DFT results

At the HSE06 on r2SCAN geometries level, an O atom (bonded to 2 Ga and 1 Zn; 2.41 Å from the defect) at an O vacancy (charge +2; the missing O was bonded to 2 Ga and 1 Zn; nearest metals Ga at 1.9 Å, Ga at 2.0 Å, Zn at 2.7 Å, Zn at 2.8 Å and Zn at 3.2 Å) in melt-quenched amorphous InGaZnO4 (quench rate 3 K/ps) (remark: such values missed their lab check; a learned potential made the glass) shows a ¹⁷O quadrupole coupling constant (C_Q) of 6.24 MHz.